Computed values

V2FeO6, atomically thin sheet | DFT-PBEsol | net magnetization 0.50 μB per atom
GeWO5 (space group Pmn21), on the lattice of SnWO5 | DFT-PBE | mean nearest-neighbour (NN) spacing 1.902 Å | average distance from the Ge site to its 5 nearest neighbors 2.010 Å
Be4Zn4S7Se (space group #156) | DFT-PBE | E_f -0.85 eV atom⁻¹
AlNO4 (space group #82) | DFT-PBEsol | bulk modulus B_0 51 GPa